DFT results

Task: estimate the r²SCAN+D4 result for Al₂SbAs (R3̄m, no. 166) (remark: doubtful: the gap is so narrow that the bands may be inverted).
Answer: hole mass (harmonic mean over directions) 0.214 m_e